Relaxed structures from a DFT study of Ir(acac)(CO)2 adsorbed on Ir(211) precovered with 1.6 acac per nm²

They can include metastable forms and reference structures, such as a clean host or a free molecule. Learned potentials proposed many of the starting structures, and made any amorphous part.

A slab (C22H28Ir121O10), relaxed in rev-vdW-DF2 with the first 60 atoms held:
181
Lattice="13.643 0 0 -2.7286 13.3674 0 0 0 27.5" pbc="T T F"
Ir 6.822 0 6
Ir -0.273 1.337 6
Ir 6.276 2.674 6
Ir -0.819 4.01 6
Ir 5.73 5.347 6
Ir -1.364 6.684 6
Ir 5.184 8.02 6
Ir -1.91 9.357 6
Ir 4.639 10.694 6
Ir -2.456 12.031 6
Ir 2.183 0.446 6.788
Ir 8.732 1.782 6.788
Ir 1.637 3.119 6.788
Ir 8.186 4.456 6.788
Ir 1.091 5.792 6.788
Ir 7.64 7.129 6.788
Ir 0.546 8.466 6.788
Ir 7.094 9.803 6.788
Ir 0 11.139 6.788
Ir 6.549 12.476 6.788
Ir 11.187 0.891 7.575
Ir 4.093 2.228 7.575
Ir 10.642 3.565 7.575
Ir 3.547 4.901 7.575
Ir 10.096 6.238 7.575
Ir 3.002 7.575 7.575
Ir 9.55 8.912 7.575
Ir 2.456 10.248 7.575
Ir 9.004 11.585 7.575
Ir 1.91 12.922 7.575
Ir 0 0 8.363
Ir 6.549 1.337 8.363
Ir -0.546 2.674 8.363
Ir 6.003 4.01 8.363
Ir -1.091 5.347 8.363
Ir 5.457 6.684 8.363
Ir -1.637 8.02 8.363
Ir 4.912 9.357 8.363
Ir -2.183 10.694 8.363
Ir 4.366 12.031 8.363
Ir 9.004 0.446 9.151
Ir 1.91 1.782 9.151
Ir 8.459 3.119 9.151
Ir 1.364 4.456 9.151
Ir 7.913 5.792 9.151
Ir 0.819 7.129 9.151
Ir 7.367 8.466 9.151
Ir 0.273 9.803 9.151
Ir 6.822 11.139 9.151
Ir -0.273 12.476 9.151
Ir 4.366 0.891 9.938
Ir 10.914 2.228 9.938
Ir 3.82 3.565 9.938
Ir 10.369 4.901 9.938
Ir 3.274 6.238 9.938
Ir 9.823 7.575 9.938
Ir 2.729 8.912 9.938
Ir 9.277 10.248 9.938
Ir 2.183 11.585 9.938
Ir 8.732 12.922 9.938
Ir 13.346 1.341 10.705
Ir 6.242 2.67 10.709
Ir 12.79 4 10.716
Ir 5.698 5.343 10.711
Ir 12.254 6.685 10.705
Ir 5.156 8.021 10.711
Ir 11.702 9.353 10.715
Ir 4.609 10.694 10.713
Ir 11.155 12.027 10.729
Ir 4.065 13.357 10.704
Ir 8.702 1.776 11.449
Ir 8.162 4.459 11.442
Ir 2.149 0.437 11.482
Ir 1.608 3.122 11.468
Ir 1.058 5.785 11.456
Ir 7.604 7.135 11.461
Ir 0.522 8.467 11.453
Ir 7.077 9.807 11.454
Ir -0.036 11.137 11.472
Ir 6.525 12.467 11.46
Ir 11.204 0.888 12.301
Ir 4.093 2.224 12.283
Ir 10.642 3.573 12.312
Ir 3.549 4.905 12.332
Ir 10.113 6.244 12.279
Ir 3.007 7.569 12.265
Ir 9.56 8.887 12.297
Ir 2.457 10.251 12.3
Ir 9.009 11.603 12.3
Ir 1.905 12.909 12.331
Ir 6.538 1.33 13.082
Ir -0.537 2.681 13.147
Ir 6.012 4.014 13.1
Ir -1.092 5.348 13.077
Ir 5.456 6.676 13.103
Ir -1.616 8.03 13.113
Ir 4.929 9.359 13.098
Ir -2.169 10.696 13.12
Ir 4.382 12.032 13.134
Ir 0.014 0.033 13.156
Ir 8.944 0.445 13.743
Ir 8.428 3.119 13.735
Ir 7.883 5.795 13.734
Ir 1.893 1.814 13.794
Ir 1.346 4.482 13.793
Ir 0.791 7.123 13.768
Ir 7.339 8.476 13.775
Ir 0.247 9.788 13.775
Ir 6.788 11.133 13.786
Ir -0.269 12.491 13.848
Ir 10.791 2.22 14.526
Ir 4.302 0.898 14.567
Ir 3.816 3.573 14.598
Ir 10.26 4.865 14.609
Ir 3.189 6.259 14.571
Ir 9.759 7.561 14.591
Ir 2.695 8.908 14.551
Ir 9.143 10.195 14.607
Ir 2.163 11.559 14.554
Ir 8.663 12.936 14.586
Ir 11.131 11.891 15.448
H 7.116 2.991 15.985
O 11.853 5.275 15.981
H 5.818 8.63 16.113
O 4.988 1.48 16.345
C 4.995 2.839 16.396
O 9.224 5.273 16.357
O 3.763 6.947 16.381
H -0.008 7.36 16.446
C 3.707 8.311 16.364
C 9.775 10.578 16.416
O 9.961 1.95 16.457
H 12.803 2.861 16.543
H 6.359 4.52 16.528
C 10.637 7.25 16.547
C -1.201 11.048 16.458
C 11.81 6.401 16.562
C 9.321 6.592 16.571
C 2.397 8.941 16.637
H 4.927 10.08 16.64
O 2.37 11.35 16.62
C 11.336 0.046 16.744
C 6.353 3.43 16.651
C 4.994 8.987 16.749
O 0.057 0.182 16.81
C 3.808 3.588 16.753
C 10.083 0.751 16.879
H 7.974 0.36 16.974
C 12.6 0.784 16.957
H 4.001 4.63 17.037
H 7.239 6.887 16.968
H 2.417 0.958 17.086
H 1.667 8.238 17.055
H 10.722 8.182 17.109
C -0.582 6.834 17.241
O -0.514 10.478 17.205
H 8.63 12.44 17.246
C 2.334 10.271 17.269
C 12.671 2.202 17.422
C 8.209 7.154 17.412
C 8.892 0.116 17.53
C 2.64 3.059 17.522
H 8.286 8.243 17.509
H 0.019 5.971 17.559
O 9.623 10.312 17.569
H 6.282 12.395 17.607
H 6.643 3.186 17.69
H 5.233 8.734 17.799
C 2.626 1.61 17.949
H 11.764 2.53 17.941
O 1.76 3.838 17.883
H -0.078 2.349 18.04
H -0.766 7.542 18.06
H 3.608 1.308 18.338
H 8.261 6.697 18.416
H 8.786 0.531 18.548
H 1.847 1.461 18.705
C 2.236 10.356 18.759
H 1.38 9.758 19.108
H 2.117 11.397 19.081
H 3.14 9.92 19.216

A slab (C22H28Ir121O10), relaxed in rev-vdW-DF2 with the first 60 atoms held:
181
Lattice="13.643 0 0 -2.7286 13.3674 0 0 0 27.5" pbc="T T F"
Ir 6.822 0 6
Ir -0.273 1.337 6
Ir 6.276 2.674 6
Ir -0.819 4.01 6
Ir 5.73 5.347 6
Ir -1.364 6.684 6
Ir 5.184 8.02 6
Ir -1.91 9.357 6
Ir 4.639 10.694 6
Ir -2.456 12.031 6
Ir 2.183 0.446 6.788
Ir 8.732 1.782 6.788
Ir 1.637 3.119 6.788
Ir 8.186 4.456 6.788
Ir 1.091 5.792 6.788
Ir 7.64 7.129 6.788
Ir 0.546 8.466 6.788
Ir 7.094 9.803 6.788
Ir 0 11.139 6.788
Ir 6.549 12.476 6.788
Ir 11.187 0.891 7.575
Ir 4.093 2.228 7.575
Ir 10.642 3.565 7.575
Ir 3.547 4.901 7.575
Ir 10.096 6.238 7.575
Ir 3.002 7.575 7.575
Ir 9.55 8.912 7.575
Ir 2.456 10.248 7.575
Ir 9.004 11.585 7.575
Ir 1.91 12.922 7.575
Ir 0 0 8.363
Ir 6.549 1.337 8.363
Ir -0.546 2.674 8.363
Ir 6.003 4.01 8.363
Ir -1.091 5.347 8.363
Ir 5.457 6.684 8.363
Ir -1.637 8.02 8.363
Ir 4.912 9.357 8.363
Ir -2.183 10.694 8.363
Ir 4.366 12.031 8.363
Ir 9.004 0.446 9.151
Ir 1.91 1.782 9.151
Ir 8.459 3.119 9.151
Ir 1.364 4.456 9.151
Ir 7.913 5.792 9.151
Ir 0.819 7.129 9.151
Ir 7.367 8.466 9.151
Ir 0.273 9.803 9.151
Ir 6.822 11.139 9.151
Ir -0.273 12.476 9.151
Ir 4.366 0.891 9.938
Ir 10.914 2.228 9.938
Ir 3.82 3.565 9.938
Ir 10.369 4.901 9.938
Ir 3.274 6.238 9.938
Ir 9.823 7.575 9.938
Ir 2.729 8.912 9.938
Ir 9.277 10.248 9.938
Ir 2.183 11.585 9.938
Ir 8.732 12.922 9.938
Ir 6.792 0.004 10.701
Ir 13.344 1.341 10.702
Ir 6.251 2.672 10.707
Ir 12.796 4.001 10.706
Ir 5.71 5.344 10.706
Ir 12.249 6.685 10.715
Ir 5.159 8.015 10.706
Ir 11.705 9.349 10.724
Ir 4.611 10.696 10.7
Ir 11.155 12.02 10.724
Ir 8.711 1.781 11.448
Ir 2.148 0.433 11.472
Ir 1.609 3.112 11.46
Ir 8.158 4.477 11.473
Ir 1.055 5.785 11.46
Ir 7.596 7.133 11.531
Ir 0.529 8.457 11.455
Ir 7.077 9.794 11.489
Ir -0.037 11.133 11.477
Ir 6.514 12.471 11.456
Ir 11.2 0.89 12.294
Ir 4.088 2.223 12.281
Ir 10.655 3.57 12.294
Ir 3.544 4.896 12.264
Ir 10.1 6.238 12.284
Ir 3.015 7.552 12.297
Ir 9.541 8.888 12.32
Ir 2.461 10.248 12.274
Ir 9.015 11.601 12.294
Ir 1.906 12.935 12.334
Ir 4.907 9.376 13.028
Ir 0.011 0.02 13.132
Ir 6.553 1.351 13.113
Ir -0.53 2.674 13.147
Ir 6.008 4.009 13.086
Ir -1.082 5.355 13.095
Ir 5.428 6.662 13.089
Ir -1.596 8.029 13.123
Ir -2.153 10.685 13.138
Ir 4.363 12.048 13.105
Ir 8.946 0.446 13.742
Ir 8.442 3.127 13.747
Ir 1.884 1.795 13.781
Ir 1.316 4.464 13.766
Ir 7.885 5.783 13.842
Ir 0.844 7.13 13.79
Ir 0.29 9.767 13.782
Ir 6.804 11.172 13.782
Ir -0.255 12.473 13.836
Ir 7.274 8.517 13.883
Ir 10.81 2.231 14.523
Ir 3.787 3.566 14.544
Ir 10.345 4.873 14.528
Ir 4.304 0.91 14.56
Ir 3.224 6.214 14.576
Ir 9.785 7.557 14.584
Ir 2.797 8.921 14.605
Ir 9.184 10.231 14.605
Ir 2.121 11.562 14.577
Ir 8.678 12.952 14.589
Ir 11.162 11.946 15.446
H 4.872 10.372 15.524
O 6.43 8.334 15.91
O 7.53 5.605 15.989
C 4.354 9.527 16.01
C 4.806 3.682 16.374
H 5.612 4.429 16.396
O 10.769 5.346 16.421
H -0.961 7.219 16.418
C 9.877 10.579 16.405
O 2.728 11.219 16.444
O 9.996 1.94 16.488
C 3.451 4.261 16.543
O 3.367 5.627 16.519
C 10.606 6.697 16.472
C 5.337 8.566 16.503
C 3.044 9.885 16.544
C -1.097 11.321 16.527
O 4.816 1.277 16.552
C 9.236 7.218 16.58
C 11.406 0.057 16.748
H 12.754 2.929 16.686
H 8.043 0.218 16.825
O 0.119 0.26 16.796
C 10.133 0.721 16.857
C 8.184 6.221 16.857
C 12.647 0.819 16.978
C 5.184 2.406 16.985
H 1.394 3.943 16.995
C 11.794 7.427 17.034
H 11.627 8.509 17.075
H 9.14 8.121 17.197
H 8.723 12.443 17.233
H 2.416 2.503 17.276
C 8.941 0.011 17.427
C 2.374 3.598 17.356
O -0.366 10.994 17.366
C 12.683 2.213 17.526
H 1.219 9.318 17.49
H 6.376 12.293 17.476
H 2.495 8.079 17.612
C 2.293 9.157 17.628
O 9.738 10.272 17.552
H 4.553 6.978 17.684
H 7.123 2.673 17.796
C 5.161 7.89 17.831
H -0.057 2.32 18.14
H 11.781 2.47 18.092
H 11.99 7.054 18.056
C 6.11 2.42 18.161
H 6.142 7.605 18.222
C 8.003 5.818 18.289
H 8.761 0.386 18.449
H 2.474 3.895 18.416
H 8.792 5.07 18.492
H 7.025 5.356 18.463
H 6.141 1.432 18.634
H 4.647 8.536 18.552
H 2.564 9.571 18.617
H 5.821 3.191 18.891
H 8.168 6.661 18.973

A slab (C22H28Ir121O10), relaxed in rev-vdW-DF2 with the first 60 atoms held:
181
Lattice="13.643 0 0 -2.7286 13.3674 0 0 0 27.5" pbc="T T F"
Ir 6.822 0 6
Ir -0.273 1.337 6
Ir 6.276 2.674 6
Ir -0.819 4.01 6
Ir 5.73 5.347 6
Ir -1.364 6.684 6
Ir 5.184 8.02 6
Ir -1.91 9.357 6
Ir 4.639 10.694 6
Ir -2.456 12.031 6
Ir 2.183 0.446 6.788
Ir 8.732 1.782 6.788
Ir 1.637 3.119 6.788
Ir 8.186 4.456 6.788
Ir 1.091 5.792 6.788
Ir 7.64 7.129 6.788
Ir 0.546 8.466 6.788
Ir 7.094 9.803 6.788
Ir 0 11.139 6.788
Ir 6.549 12.476 6.788
Ir 11.187 0.891 7.575
Ir 4.093 2.228 7.575
Ir 10.642 3.565 7.575
Ir 3.547 4.901 7.575
Ir 10.096 6.238 7.575
Ir 3.002 7.575 7.575
Ir 9.55 8.912 7.575
Ir 2.456 10.248 7.575
Ir 9.004 11.585 7.575
Ir 1.91 12.922 7.575
Ir 0 0 8.363
Ir 6.549 1.337 8.363
Ir -0.546 2.674 8.363
Ir 6.003 4.01 8.363
Ir -1.091 5.347 8.363
Ir 5.457 6.684 8.363
Ir -1.637 8.02 8.363
Ir 4.912 9.357 8.363
Ir -2.183 10.694 8.363
Ir 4.366 12.031 8.363
Ir 9.004 0.446 9.151
Ir 1.91 1.782 9.151
Ir 8.459 3.119 9.151
Ir 1.364 4.456 9.151
Ir 7.913 5.792 9.151
Ir 0.819 7.129 9.151
Ir 7.367 8.466 9.151
Ir 0.273 9.803 9.151
Ir 6.822 11.139 9.151
Ir -0.273 12.476 9.151
Ir 4.366 0.891 9.938
Ir 10.914 2.228 9.938
Ir 3.82 3.565 9.938
Ir 10.369 4.901 9.938
Ir 3.274 6.238 9.938
Ir 9.823 7.575 9.938
Ir 2.729 8.912 9.938
Ir 9.277 10.248 9.938
Ir 2.183 11.585 9.938
Ir 8.732 12.922 9.938
Ir 6.794 0.004 10.728
Ir 13.351 1.328 10.713
Ir 6.246 2.671 10.705
Ir 12.797 4.002 10.716
Ir 5.702 5.346 10.706
Ir 12.254 6.679 10.71
Ir 5.163 8.02 10.707
Ir 11.708 9.354 10.719
Ir 4.611 10.69 10.712
Ir 11.16 12.023 10.719
Ir 8.155 4.451 11.443
Ir 1.059 5.784 11.449
Ir 7.616 7.131 11.445
Ir 2.163 0.43 11.48
Ir 8.706 1.779 11.47
Ir 1.616 3.095 11.47
Ir 0.513 8.482 11.486
Ir 7.061 9.804 11.463
Ir -0.018 11.117 11.495
Ir 6.531 12.471 11.451
Ir 11.191 0.902 12.289
Ir 4.112 2.245 12.324
Ir 10.649 3.574 12.323
Ir 3.54 4.905 12.279
Ir 10.096 6.238 12.262
Ir 2.998 7.572 12.257
Ir 9.562 8.919 12.295
Ir 2.454 10.237 12.313
Ir 9.022 11.577 12.342
Ir 1.904 12.929 12.281
Ir 0.011 0.003 13.115
Ir -0.542 2.668 13.112
Ir 6.007 4.009 13.11
Ir -1.077 5.339 13.136
Ir 5.473 6.691 13.099
Ir 11.988 7.997 13.1
Ir 4.898 9.368 13.12
Ir -2.178 10.691 13.112
Ir 4.36 12.013 13.09
Ir 6.561 1.353 13.173
Ir 7.858 5.784 13.746
Ir 0.778 7.108 13.749
Ir 8.981 0.428 13.782
Ir 1.912 1.802 13.783
Ir 8.426 3.17 13.767
Ir 1.325 4.454 13.769
Ir 7.303 8.474 13.757
Ir 0.269 9.767 13.842
Ir 6.819 11.141 13.789
Ir -0.303 12.455 13.837
Ir 3.242 6.237 14.535
Ir 9.703 7.552 14.549
Ir 10.85 2.247 14.581
Ir 3.754 3.608 14.55
Ir 10.267 4.929 14.557
Ir 2.739 8.866 14.553
Ir 9.219 10.215 14.561
Ir 2.146 11.571 14.588
Ir 8.637 12.932 14.574
Ir 4.307 0.936 14.669
Ir 4.173 13.191 15.469
O -0.083 9.56 15.924
C -0.248 12.598 15.983
O 2.839 0.542 16.152
H 0.174 1.734 16.228
C 5.489 0.998 16.343
H -2.355 12.954 16.32
H 7.376 3.062 16.412
C 4.191 6.371 16.399
C 0.949 11.665 16.363
O 11.659 0.106 16.473
C 11.684 1.461 16.511
O 10.485 5.55 16.479
C 2.822 6.926 16.535
C 10.375 6.91 16.482
H 4.98 7.133 16.469
H -1.187 7.385 16.513
C 9.002 7.478 16.548
O 2.708 8.282 16.499
H -1.89 11.259 16.487
O 4.183 3.974 16.56
O 9.04 9.888 16.622
C 10.502 2.273 16.736
C 0.506 10.33 16.735
C 4.407 11.831 16.71
C -1.563 12.291 16.675
O 8.715 0.698 16.765
H 8.238 6.72 16.765
C 9.106 1.884 16.891
C 13.014 2.06 16.905
H 12.974 3.158 16.89
H 0.76 6.481 16.92
C 4.531 5.093 17.029
H 10.723 3.276 17.111
C 11.551 7.609 17.093
H 11.415 8.697 17.105
C 8.711 8.782 17.144
C 8.128 2.984 17.217
H 1.503 12.139 17.188
H 8.624 3.955 17.336
H 1.865 5.132 17.285
C 1.749 6.224 17.325
O 5.367 1.419 17.443
O 4.565 10.982 17.486
H -1.441 12.447 17.764
H 13.268 1.716 17.923
H 6.379 5.376 18.04
H 7.585 2.705 18.132
H 11.69 7.24 18.126
H 6.839 8.823 18.137
C 0.674 9.867 18.147
C 5.34 5.095 18.289
H 0.275 8.857 18.285
H 1.791 6.556 18.378
C 7.911 8.846 18.409
H 1.75 9.871 18.384
H 5.343 4.098 18.742
H 0.18 10.576 18.832
H 8.094 9.797 18.924
H 4.963 5.849 18.996
H 8.114 7.993 19.07

A slab (C22H28Ir121O10), relaxed in rev-vdW-DF2 with the first 60 atoms held:
181
Lattice="13.643 0 0 -2.7286 13.3674 0 0 0 35" pbc="T T F"
Ir 6.822 0 6
Ir -0.273 1.337 6
Ir 6.276 2.674 6
Ir -0.819 4.01 6
Ir 5.73 5.347 6
Ir -1.364 6.684 6
Ir 5.184 8.02 6
Ir -1.91 9.357 6
Ir 4.639 10.694 6
Ir -2.456 12.031 6
Ir 2.183 0.446 6.788
Ir 8.732 1.782 6.788
Ir 1.637 3.119 6.788
Ir 8.186 4.456 6.788
Ir 1.091 5.792 6.788
Ir 7.64 7.129 6.788
Ir 0.546 8.466 6.788
Ir 7.094 9.803 6.788
Ir 0 11.139 6.788
Ir 6.549 12.476 6.788
Ir 11.187 0.891 7.575
Ir 4.093 2.228 7.575
Ir 10.642 3.565 7.575
Ir 3.547 4.901 7.575
Ir 10.096 6.238 7.575
Ir 3.002 7.575 7.575
Ir 9.55 8.912 7.575
Ir 2.456 10.248 7.575
Ir 9.004 11.585 7.575
Ir 1.91 12.922 7.575
Ir 0 0 8.363
Ir 6.549 1.337 8.363
Ir -0.546 2.674 8.363
Ir 6.003 4.01 8.363
Ir -1.091 5.347 8.363
Ir 5.457 6.684 8.363
Ir -1.637 8.02 8.363
Ir 4.912 9.357 8.363
Ir -2.183 10.694 8.363
Ir 4.366 12.031 8.363
Ir 9.004 0.446 9.151
Ir 1.91 1.782 9.151
Ir 8.459 3.119 9.151
Ir 1.364 4.456 9.151
Ir 7.913 5.792 9.151
Ir 0.819 7.129 9.151
Ir 7.367 8.466 9.151
Ir 0.273 9.803 9.151
Ir 6.822 11.139 9.151
Ir -0.273 12.476 9.151
Ir 4.366 0.891 9.938
Ir 10.914 2.228 9.938
Ir 3.82 3.565 9.938
Ir 10.369 4.901 9.938
Ir 3.274 6.238 9.938
Ir 9.823 7.575 9.938
Ir 2.729 8.912 9.938
Ir 9.277 10.248 9.938
Ir 2.183 11.585 9.938
Ir 8.732 12.922 9.938
Ir 6.793 0 10.724
Ir 13.345 1.333 10.717
Ir 6.247 2.667 10.719
Ir 12.791 4.002 10.715
Ir 5.7 5.338 10.717
Ir 12.25 6.682 10.717
Ir 5.16 8.017 10.712
Ir 11.704 9.354 10.718
Ir 4.613 10.693 10.717
Ir 11.152 12.023 10.721
Ir 8.158 4.447 11.448
Ir 2.151 0.435 11.458
Ir 8.709 1.784 11.454
Ir 1.607 3.117 11.457
Ir 1.051 5.787 11.455
Ir 7.608 7.126 11.457
Ir 0.521 8.464 11.452
Ir 7.074 9.802 11.451
Ir -0.036 11.131 11.459
Ir 6.526 12.473 11.455
Ir 11.193 0.89 12.283
Ir 4.098 2.222 12.259
Ir 10.643 3.572 12.332
Ir 3.554 4.933 12.297
Ir 10.097 6.232 12.267
Ir 3 7.578 12.258
Ir 9.552 8.911 12.299
Ir 2.46 10.248 12.297
Ir 9.006 11.578 12.346
Ir 1.926 12.883 12.303
Ir -0.537 2.679 13.109
Ir 5.993 4.006 13.136
Ir -1.087 5.338 13.121
Ir 5.461 6.684 13.127
Ir -1.621 8.018 13.123
Ir 4.905 9.355 13.101
Ir 11.457 10.694 13.137
Ir 4.38 12.026 13.143
Ir 10.905 13.357 13.11
Ir 6.556 1.337 13.155
Ir 8.961 0.439 13.742
Ir 1.881 1.772 13.773
Ir 8.422 3.139 13.783
Ir 1.374 4.466 13.787
Ir 7.863 5.769 13.759
Ir 0.783 7.108 13.764
Ir 7.302 8.477 13.764
Ir 0.213 9.814 13.769
Ir 6.811 11.139 13.769
Ir -0.294 12.477 13.783
Ir 4.258 0.897 14.501
Ir 3.726 3.51 14.504
Ir 9.736 7.547 14.539
Ir 2.643 8.889 14.534
Ir 10.869 2.225 14.567
Ir 10.263 4.904 14.572
Ir 3.2 6.222 14.585
Ir 9.212 10.198 14.563
Ir 2.115 11.58 14.559
Ir 8.702 12.893 14.635
O 12.594 0.469 16.07
C 12.058 1.673 16.322
H 0.268 2.754 16.259
H -0.963 7.369 16.305
H 5.631 8.773 16.294
O 10.714 5.585 16.425
C 10.587 6.944 16.413
O 3.684 6.971 16.396
C 3.537 8.326 16.387
O 7.455 12.815 16.422
C 9.212 7.482 16.586
C 2.154 8.844 16.588
O 9.134 9.891 16.629
O 2.091 11.255 16.636
C 10.627 1.777 16.677
H 11.69 8.765 16.819
H 4.622 10.165 16.771
C 13.018 2.682 16.896
H 8.49 6.709 16.882
C 11.808 7.675 16.904
H 1.458 8.061 16.918
C 4.747 9.078 16.875
C 9.898 0.565 16.953
H 12.55 3.673 16.979
H 10.321 2.665 17.236
C 8.955 8.782 17.208
C 1.903 10.143 17.21
H 7.865 0.984 17.334
C 8.731 0.586 17.893
H -0.308 2.34 17.897
H 4.917 8.83 17.939
H 11.995 7.401 17.959
H 5.759 12.937 18.224
H 0.269 9.93 18.548
H 7.412 8.343 18.61
C 8.408 8.817 18.602
C 1.344 10.176 18.6
H 8.908 1.249 18.751
H 8.318 9.85 18.955
H 1.447 11.176 19.036
H 1.819 9.419 19.24
H 9.042 8.229 19.285
O 4.336 10.602 21.118
C 3.491 10.862 21.865
O 0.982 8.561 22.702
H 5.986 2.396 22.846
C 1.437 9.617 22.829
Ir 2.141 11.306 23.035
O 2.905 13.177 23.259
C 5.954 2.047 23.888
C 5.157 0.777 23.962
H 6.992 1.848 24.192
O 0.645 11.816 24.314
H 5.534 2.837 24.52
C 3.999 0.713 24.747
C 0.45 12.956 24.883
H -1.67 12.862 25.114
H 3.71 1.612 25.288
C -0.78 13.013 25.743
H 1.856 0.6 26.272
H -0.758 12.19 26.47

A slab (C22H28Ir121O10), relaxed in rev-vdW-DF2 with the first 60 atoms held:
181
Lattice="13.643 0 0 -2.7286 13.3674 0 0 0 35" pbc="T T F"
Ir 6.822 0 6
Ir -0.273 1.337 6
Ir 6.276 2.674 6
Ir -0.819 4.01 6
Ir 5.73 5.347 6
Ir -1.364 6.684 6
Ir 5.184 8.02 6
Ir -1.91 9.357 6
Ir 4.639 10.694 6
Ir -2.456 12.031 6
Ir 2.183 0.446 6.788
Ir 8.732 1.782 6.788
Ir 1.637 3.119 6.788
Ir 8.186 4.456 6.788
Ir 1.091 5.792 6.788
Ir 7.64 7.129 6.788
Ir 0.546 8.466 6.788
Ir 7.094 9.803 6.788
Ir 0 11.139 6.788
Ir 6.549 12.476 6.788
Ir 11.187 0.891 7.575
Ir 4.093 2.228 7.575
Ir 10.642 3.565 7.575
Ir 3.547 4.901 7.575
Ir 10.096 6.238 7.575
Ir 3.002 7.575 7.575
Ir 9.55 8.912 7.575
Ir 2.456 10.248 7.575
Ir 9.004 11.585 7.575
Ir 1.91 12.922 7.575
Ir 0 0 8.363
Ir 6.549 1.337 8.363
Ir -0.546 2.674 8.363
Ir 6.003 4.01 8.363
Ir -1.091 5.347 8.363
Ir 5.457 6.684 8.363
Ir -1.637 8.02 8.363
Ir 4.912 9.357 8.363
Ir -2.183 10.694 8.363
Ir 4.366 12.031 8.363
Ir 9.004 0.446 9.151
Ir 1.91 1.782 9.151
Ir 8.459 3.119 9.151
Ir 1.364 4.456 9.151
Ir 7.913 5.792 9.151
Ir 0.819 7.129 9.151
Ir 7.367 8.466 9.151
Ir 0.273 9.803 9.151
Ir 6.822 11.139 9.151
Ir -0.273 12.476 9.151
Ir 4.366 0.891 9.938
Ir 10.914 2.228 9.938
Ir 3.82 3.565 9.938
Ir 10.369 4.901 9.938
Ir 3.274 6.238 9.938
Ir 9.823 7.575 9.938
Ir 2.729 8.912 9.938
Ir 9.277 10.248 9.938
Ir 2.183 11.585 9.938
Ir 8.732 12.922 9.938
Ir 6.795 0 10.715
Ir 13.341 1.332 10.713
Ir 6.246 2.671 10.722
Ir 12.802 4.011 10.71
Ir 5.706 5.344 10.714
Ir 12.244 6.675 10.719
Ir 5.157 8.011 10.722
Ir 11.701 9.357 10.722
Ir 4.617 10.688 10.71
Ir 11.157 12.022 10.721
Ir 8.705 1.775 11.447
Ir 6.528 12.466 11.448
Ir 2.148 0.438 11.458
Ir 1.614 3.113 11.455
Ir 8.162 4.452 11.451
Ir 1.053 5.79 11.467
Ir 7.609 7.134 11.483
Ir 0.504 8.46 11.459
Ir 7.07 9.792 11.486
Ir -0.026 11.137 11.453
Ir 11.186 0.88 12.297
Ir 4.111 2.193 12.303
Ir 10.651 3.561 12.266
Ir 3.555 4.899 12.26
Ir 10.109 6.226 12.323
Ir 3.006 7.61 12.299
Ir 9.544 8.91 12.291
Ir 2.456 10.252 12.261
Ir 9.009 11.594 12.345
Ir 1.915 12.923 12.296
Ir 13.64 0.005 13.11
Ir 6.563 1.337 13.146
Ir -0.524 2.684 13.097
Ir 6.003 4.019 13.147
Ir 12.547 5.348 13.132
Ir 5.456 6.669 13.12
Ir -1.635 8.013 13.12
Ir 4.911 9.362 13.108
Ir -2.164 10.697 13.139
Ir 4.361 12.036 13.111
Ir 8.41 3.112 13.749
Ir 8.961 0.426 13.762
Ir 1.895 1.79 13.78
Ir 1.342 4.452 13.781
Ir 7.918 5.774 13.776
Ir 0.832 7.143 13.794
Ir 7.334 8.455 13.835
Ir 0.235 9.781 13.766
Ir 6.765 11.173 13.77
Ir -0.33 12.491 13.769
Ir 10.863 2.239 14.517
Ir 3.718 3.575 14.503
Ir 3.188 6.189 14.507
Ir 2.095 11.564 14.532
Ir 4.297 0.887 14.56
Ir 10.284 4.854 14.593
Ir 9.787 7.556 14.55
Ir 2.661 8.898 14.589
Ir 9.192 10.234 14.59
Ir 8.689 12.938 14.579
O 6.802 8.417 15.911
H 0.527 1.425 16.348
H 5.071 11.52 16.287
O 3.16 9.662 16.391
C 2.988 11.015 16.388
H -2.507 13.038 16.437
C 11.666 2.285 16.489
C 10.328 2.855 16.55
H 12.492 3.003 16.542
O 10.276 4.226 16.516
O 9.935 8.022 16.483
C 9.828 9.372 16.531
O 4.22 0.549 16.63
C 12.078 0.882 16.559
H -1.723 9.834 16.584
C 8.496 9.999 16.587
C 1.596 11.506 16.587
O 8.525 13.233 16.667
C -0.097 0.649 16.818
H 8.212 2.553 16.759
C 7.294 9.172 16.781
H 4.026 12.875 16.787
H 0.911 10.71 16.907
C 4.182 11.791 16.878
H 9.208 1.104 17.126
C 9.149 2.196 17.212
C 11.013 10.044 17.172
H 8.478 10.938 17.154
H 10.865 11.128 17.242
C 1.308 12.802 17.2
H 0.069 0.687 17.911
H 4.369 11.537 17.937
H 5.601 8.803 18.041
C 6.622 9.195 18.119
H 11.153 9.628 18.186
H 9.143 2.478 18.281
H 8.68 5.934 18.417
H 10.39 6.383 18.414
H 6.622 10.211 18.536
H -0.292 12.386 18.54
C 0.721 12.824 18.578
H 7.203 8.56 18.811
H 3.384 0.483 18.955
H 11.503 4.397 18.957
C 9.534 6.187 19.067
H 1.309 12.198 19.267
H 12.934 2.615 19.441
H 9.269 7.092 19.633
H 11.9 1.206 19.835
C 10.861 4.188 19.811
C 9.779 5.055 20.019
C 12.297 2.164 20.211
C 11.146 3.058 20.581
O 8.921 4.954 20.976
H 12.895 1.939 21.105
O 10.48 2.662 21.613
Ir 8.849 3.548 22.446
C 7.364 4.354 23.177
O 6.432 4.875 23.623
C 8.791 2.27 23.77
O 8.767 1.461 24.596
